DFT results

Compound	Space group	Functional	Result	expt.
Al3MgGeN5	Pmn2_1	DFT-r2SCAN	electronic permittivity 4.37; lowest optical vibration at Γ 64 cm⁻¹; highest vibration at Γ, with the longitudinal shift 890 cm⁻¹	-
Ta3Rh5Sm5Na3O24	P2_1/m	DFT-r2SCAN	electronic permittivity 6.94; lowest optical vibration 42 cm⁻¹; highest vibration at Γ, with the longitudinal shift 926 cm⁻¹; largest principal Born charge of Ta 11.41 e; largest principal refractive index 2.65	-
CaHgO2	R-3m	r2SCAN0	electronic permittivity 3.54; lowest optical vibration at Γ 124 cm⁻¹; highest vibration at Γ, with the longitudinal shift 770 cm⁻¹	-
MgLa2O4	P4_2/ncm	DFT-r2SCAN	electronic permittivity 4.45; lowest optical vibration at Γ 76 cm⁻¹; highest vibration at Γ, with the longitudinal shift 697 cm⁻¹; mean frequency of the polar vibrations 190 cm⁻¹	-
PbTi3O7	P21/m	r2SCANh	electronic permittivity 5.56; lowest optical vibration at Γ 53 cm⁻¹; highest vibration at Γ, with the longitudinal shift 928 cm⁻¹	-
TaVO5	P4/n	r2SCAN+U	electronic permittivity 5.04	-
AlIr2ReY4CaH24	R3m	DFT-r2SCAN	electronic permittivity 5.02; lowest optical vibration at Γ -335 cm⁻¹; highest vibration at Γ, with the longitudinal shift 2107 cm⁻¹	-
sodium bismuth sulfide	C2/c	DFT-r2SCAN	electronic permittivity 9.44; lowest optical vibration at Γ 52 cm⁻¹; highest vibration at Γ, with the longitudinal shift 288 cm⁻¹; mean frequency of the polar vibrations 107 cm⁻¹	-
Hf2GdRbO6	Cmc2_1	HSE06, on the structure from r2SCAN	electronic permittivity 3.96	-
CaAlO4B	Pccn	DFT-r2SCAN	electronic permittivity 2.55; lowest optical vibration at Γ 46 cm⁻¹; highest vibration at Γ, with the longitudinal shift 1403 cm⁻¹	-
double perovskite TaScBa2O6	Fm-3m	DFT-r2SCAN	electronic permittivity 4.55; lowest optical vibration at Γ 112 cm⁻¹; highest vibration at Γ, with the longitudinal shift 812 cm⁻¹; mean frequency of the polar vibrations 176 cm⁻¹	-
Ti4Fe3CaO12	Im-3	HSE06, on the structure from r2SCAN+U	electronic permittivity 5.78	-
hexagonal BTO	-	r2SCANh	electronic permittivity 5.10; lowest optical vibration at Γ -123 cm⁻¹; highest vibration at Γ, with the longitudinal shift 793 cm⁻¹	BaTiO3 (P4mm): electronic permittivity = 5.8 (from n squared)
MgPb4SeS4	P3m1	DFT-r2SCAN	electronic permittivity 9.63	-
TiW2O8	C2/c	r2SCANh	electronic permittivity 4.88; lowest optical vibration at Γ 70 cm⁻¹; highest vibration at Γ, with the longitudinal shift 1015 cm⁻¹	-
lead chlorobromide	Pnma	DFT-r2SCAN	electronic permittivity 5.22; lowest optical vibration at Γ 22 cm⁻¹; highest vibration at Γ, with the longitudinal shift 203 cm⁻¹; mean frequency of the polar vibrations 40 cm⁻¹	-
Hf15SiO32	I-42m	DFT-r2SCAN	electronic permittivity 4.59; lowest optical vibration at Γ -43 cm⁻¹; highest vibration at Γ, with the longitudinal shift 904 cm⁻¹	-
BaTa2O6	Fm-3m	DFT-r2SCAN	electronic permittivity 5.03; lowest optical vibration at Γ 58 cm⁻¹; highest vibration at Γ, with the longitudinal shift 928 cm⁻¹; mean frequency of the polar vibrations 62 cm⁻¹	-
Ga2AlAs3	C2	HSEsol	electronic permittivity 9.80; lowest optical vibration at Γ 68 cm⁻¹; highest vibration at Γ, with the longitudinal shift 382 cm⁻¹	-
WNpO6	I4/m	HSE06, on the structure from r2SCAN+U	electronic permittivity 6.04	-
In3Mg3Pb3Na2KSe12	I222	DFT-r2SCAN	electronic permittivity 8.78; lowest optical vibration -48 cm⁻¹; highest vibration at Γ, with the longitudinal shift 301 cm⁻¹; largest principal refractive index 3.00; mean Born charge of In 2.91 e	-
BiAsO3	P2_1/c	DFT-r2SCAN	electronic permittivity 5.05	-
Ti2MnO6	P4_2/mnm	PBEsol+U	electronic permittivity 8.88; lowest optical vibration at Γ 39 cm⁻¹; highest vibration at Γ, with the longitudinal shift 784 cm⁻¹; static birefringence 1.28; lowest polar vibration 160 cm⁻¹	-
Bi12WMo3Te2O36	P1	DFT-r2SCAN	electronic permittivity 5.97; lowest optical vibration at Γ 39 cm⁻¹; highest vibration at Γ, with the longitudinal shift 952 cm⁻¹	-
SrMnC2O6	P6_3/m	HSE06, on the structure from r2SCAN+U	electronic permittivity 2.71	-
SrBrF5	P2_1/m	PBE0	electronic permittivity 2.08; lowest optical vibration at Γ 29 cm⁻¹; highest vibration at Γ, with the longitudinal shift 665 cm⁻¹	-
Ti9Sn4O26	P42/mnm	B3LYP	electronic permittivity 5.36	-
ordered CaZr0.5Ti0.5SiO5	P-1	PBE0	electronic permittivity 3.49; lowest optical vibration at Γ 91 cm⁻¹; highest vibration at Γ, with the longitudinal shift 1037 cm⁻¹	-
kyanite (Al2SiO5)	P-1	DFT-r2SCAN	electronic permittivity 2.92; lowest optical vibration at Γ 179 cm⁻¹; highest vibration at Γ, with the longitudinal shift 1095 cm⁻¹; mean frequency of the polar vibrations 458 cm⁻¹	-
pseudowollastonite (calcium metasilicate)	C2/c	PBE0	electronic permittivity 2.61; lowest optical vibration at Γ 66 cm⁻¹; highest vibration at Γ, with the longitudinal shift 1178 cm⁻¹	-
ordered Gd2W2.25Mo0.75O12	R3	DFT-HSE06	electronic permittivity 2.50; lowest optical vibration at Γ 34 cm⁻¹; highest vibration at Γ, with the longitudinal shift 1030 cm⁻¹; width of negative permittivity between 770 and 1250 cm⁻¹ 128 cm⁻¹	-
Ti3Mg2O8	P1	PBE0	electronic permittivity 4.42; lowest optical vibration at Γ 116 cm⁻¹; highest vibration at Γ, with the longitudinal shift 875 cm⁻¹	-